| crystal | symmetry | theory | remark | mixing enthalpy with respect to P-4m2 MgMnTe<sub>2</sub> and P-4m2 MgMnSe<sub>2</sub> [meV/atom] |
|---|---|---|---|---|
| MgMnTeSe | Pmm2, orthorhombic | HSE06 | doubtful: it includes the strain energy of another functional's geometry | 18.15 |